Formula & Symmetry & Case & Functional & Remark & Result \\
\hline
Au$_{5}$SiSb & P4/mmm, tetragonal & - & MS1 & doubtful & mean density of states in a window of roughly ±0.4 eV centred on E$_{F}$ 0.269 states/eV per atom \\
Rh$_{2}$Ni$_{5}$Al$_{7}$ & P2/m, monoclinic & neutral $\mathrm{Vac_{Al}}$ center (site 4 of 4), calculated in a cell of 28 atoms & DFT (PBEsol) & - & mean density of states in a window of roughly ±0.4 eV centred on E$_{F}$ 0.460 states/eV per atom \\
Mn2AlB2 MAB phase & Cmmm & Ge substituting for Al, 1 in 5 & r2SCAN meta-GGA & - & mean density of states in a window of roughly ±0.4 eV centred on E$_{F}$ 0.439 states/eV per atom \\
Ba$_{3}$Nb$_{2}$TiO$_{9}$ & P$\bar{3}$m1, trigonal & neutral $\mathrm{Vac_{Ba}}$ center (site 1 of 2), calculated in a cell of 30 atoms & WC & - & mean density of states in a window of roughly ±0.4 eV centred on E$_{F}$ 0.178 states/eV per atom \\
gamma′-TaCo$_{3}$ & - & $\mathrm{Na_{Ta}}$ center, 1-in-8 replacement & DFT (PBEsol) & - & mean density of states in a window of roughly ±0.4 eV centred on E$_{F}$ 1.310 states/eV per atom \\
Ru$_{6}$CoAg & P4/mmm, tetragonal & $\mathrm{Zn_{Ag}}$ center, 1-in-4 replacement & r2SCAN meta-GGA & - & mean density of states in a window of roughly ±0.4 eV centred on E$_{F}$ 1.237 states/eV per atom \\
Ti4C2SnPb & P2/m & - & WC & - & mean density of states in a window of roughly ±0.4 eV centred on E$_{F}$ 0.632 states/eV per atom \\
Zr$_{5}$Sn$_{4}$ & P6$_{3}$/mcm, hexagonal & - & AM05 & - & mean density of states in a window of roughly ±0.4 eV centred on E$_{F}$ 0.612 states/eV per atom \\
LiMn$_{3}$Pt$_{4}$Sn$_{4}$ & P$\bar{4}$3m, cubic & - & r2SCAN meta-GGA & - & mean density of states in a window of roughly ±0.4 eV centred on E$_{F}$ 0.498 states/eV per atom; spin polarization around the Fermi energy -14.66 %; maximum spin magnetic moment on a single atom 4.179 μB; mixing energy relative to LiPtSn and MnPtSn in the F$\bar{4}$3m structure 1.918 meV per atom \\
W$_{2}$B & I4/mcm, tetragonal & $\mathrm{Fe_{W}}$ center, with 6.25% iron & DFT (PBEsol) & - & mean density of states in a window of roughly ±0.4 eV centred on E$_{F}$ 0.543 states/eV per atom; spin polarization around the Fermi energy -6.99 %; net spin magnetization integrated over the cell 1.147 μB; maximum spin magnetic moment on a single atom 1.193 μB \\
MgNi$_{2}$P$_{2}$ & I4/mmm, tetragonal & $\mathrm{Mn_{Ni}}$ center, 1-in-10 replacement & SCAN+rVV10 & - & mean density of states in a window of roughly ±0.4 eV centred on E$_{F}$ 0.428 states/eV per atom \\
Ba$_{2}$TaS$_{2}$Se$_{2}$ & I4/mmm, tetragonal & - & r2SCAN meta-GGA & - & mean density of states in a window of roughly ±0.4 eV centred on E$_{F}$ 0.371 states/eV per atom \\
Ta$_{2}$W$_{3}$MoN$_{6}$ & P3m1, trigonal & neutral $\mathrm{Vac_{N}}$ center (next to 4 W), calculated in a cell of 48 atoms & DFT (PBEsol) & - & mean density of states in a window of roughly ±0.4 eV centred on E$_{F}$ 0.582 states/eV per atom \\
HfRhSi & Pnma, orthorhombic & neutral $\mathrm{Vac_{Hf}}$ center, calculated in a cell of 24 atoms & HSE03 & - & mean density of states in a window of roughly ±0.4 eV centred on E$_{F}$ 0.479 states/eV per atom \\
TaSi$_{6}$C$_{7}$ & R3m, rhombohedral & $\mathrm{N_{C}}$ center (site 2 of 7), with 14.3% nitrogen & GFN1-xTB (tight binding) & - & mean density of states in a window of roughly ±0.4 eV centred on E$_{F}$ 0.238 states/eV per atom \\
FeZnO$_{3}$ & R$\bar{3}$, rhombohedral & $\mathrm{Ga_{Zn}}$ center, 1-in-8 replacement & r2SCAN+rVV10 & doubtful: the cells may differ in a second way, such as a distortion that only some of them made, so their differences needn't come from the stated change & mean density of states in a window of roughly ±0.4 eV centred on E$_{F}$ 0.230 states/eV per atom; spin polarization around the Fermi energy 49.52 %; maximum spin magnetic moment on a single atom 3.940 μB \\
MgAu$_{6}$Zn$_{5}$ & C2/m, monoclinic & - & r2SCAN+SOC & - & mean density of states in a window of roughly ±0.4 eV centred on E$_{F}$ 0.233 states/eV per atom \\
Co$_{2}$AgCu$_{3}$ & P3m1, trigonal & - & HISS & doubtful: the cells may be in different spin or electronic states, so their differences needn't come from the stated change & mean density of states in a window of roughly ±0.4 eV centred on E$_{F}$ 0.257 states/eV per atom; spin polarization around the Fermi energy -13.84 %; maximum spin magnetic moment on a single atom 2.183 μB \\
VMo$_{2}$S$_{4}$ & P$\bar{1}$, triclinic & $\mathrm{Ta_{V}}$ center, 1-in-4 replacement & TM & doubtful: the cells may differ in a second way, such as a distortion that only some of them made, so their differences needn't come from the stated change & mean density of states in a window of roughly ±0.4 eV centred on E$_{F}$ 0.444 states/eV per atom \\
Au$_{3}$GaAl$_{2}$ & P2$_{1}$/m, monoclinic & neutral $\mathrm{Al_{Ga}}$ center, calculated in a cell of 24 atoms & HSE06 hybrid DFT & - & mean density of states in a window of roughly ±0.4 eV centred on E$_{F}$ 0.231 states/eV per atom \\
W$_{2}$Ru$_{2}$Cu$_{3}$Ni & Fmmm, orthorhombic & - & GAM & - & mean density of states in a window of roughly ±0.4 eV centred on E$_{F}$ 0.776 states/eV per atom \\
Ru$_{3}$CoNi$_{2}$Al$_{6}$ & Amm2, orthorhombic & $\mathrm{Pd_{Ru}}$ center (next to 8 Al, 2 Co, 1 Ni and 3 Ru), 1-in-6 replacement & vdW-DF3-opt2 & - & mean density of states in a window of roughly ±0.4 eV centred on E$_{F}$ 0.384 states/eV per atom \\
Sr2CaIr & Pnma & Fe substituting for Ir, 1 in 8 & HSE06 hybrid DFT & doubtful: the cell isn't fully relaxed & mean density of states in a window of roughly ±0.4 eV centred on E$_{F}$ 0.492 states/eV per atom; spin polarization around the Fermi energy -0.49 %; net spin magnetization integrated over the cell 2.889 μB; maximum spin magnetic moment on a single atom 3.191 μB \\
Ta$_{4}$GeS$_{7}$ & R3m, rhombohedral & long dopant–dopant distance & rev-vdW-DF2 & - & mean density of states in a window of roughly ±0.4 eV centred on E$_{F}$ 0.530 states/eV per atom \\
Ti$_{2}$Co$_{4}$Al$_{3}$ & P$\bar{3}$m1, trigonal & neutral $\mathrm{Vac_{Ti}}$ center, calculated in a cell of 36 atoms & DFT (PBEsol) & - & mean density of states in a window of roughly ±0.4 eV centred on E$_{F}$ 0.652 states/eV per atom; net spin magnetization integrated over the cell 0.000 μB; maximum spin magnetic moment on a single atom 0.000 μB \\
InSn2Se4 & I-42d & neutral In vacancy, 28-atom cell & HSE06 hybrid DFT & - & mean density of states in a window of roughly ±0.4 eV centred on E$_{F}$ 0.255 states/eV per atom \\
Sr$_{2}$Pd$_{4}$GeAs$_{3}$ & P$\bar{4}$m2, tetragonal & neutral $\mathrm{Vac_{Pd}}$ center (site 1 of 3), calculated in a cell of 30 atoms & r2SCAN+SOC & - & mean density of states in a window of roughly ±0.4 eV centred on E$_{F}$ 0.504 states/eV per atom \\
WCoPt & Imm2, orthorhombic & neutral $\mathrm{W_{Co}}$ center, calculated in a cell of 27 atoms & HSEsol & - & mean density of states in a window of roughly ±0.4 eV centred on E$_{F}$ 0.522 states/eV per atom \\
LaAg$_{8}$Zn$_{4}$ & I4/mmm, tetragonal & - & HSE06 hybrid DFT & - & mean density of states in a window of roughly ±0.4 eV centred on E$_{F}$ 0.348 states/eV per atom \\
SrGa$_{2}$Al & Pnma, orthorhombic & - & r2SCAN+SOC & - & mean density of states in a window of roughly ±0.4 eV centred on E$_{F}$ 0.288 states/eV per atom \\
ordered W$_{0.4}$Mo$_{0.6}$N & P$\bar{6}$m2, hexagonal & - & SCAN & - & mean density of states in a window of roughly ±0.4 eV centred on E$_{F}$ 0.572 states/eV per atom \\
SrAg6Zn6 & C2/m & neutral Ag interstitial, 26-atom cell & GAM & - & mean density of states in a window of roughly ±0.4 eV centred on E$_{F}$ 0.309 states/eV per atom \\